{"formula": "Pt6GeSi2", "sg": "P-62m, No. 189", "xc": "MACE-MPA-0 (machine-learned potential)", "average volume per atom [A^3/atom]": 15}